DFT results

WC-type zirconium monosulfide, (11-20) facet, 8.6 Å thick layer
functional: PW91
remark: doubtful: it includes the strain energy of another functional's geometry
surface energy: 1.8 J/m²